formula	space group	functional	minimum first-shell distance around Bi [Å]	maximum distance from Bi to its first-shell neighbors [Å]
monoclinic Bi6 S2 Te7	#12	r²SCAN+D3(BJ)	2.726	3.273
monoclinic Bi3 La4 Te1	#13	DFT (r2SCAN)	3.283	3.318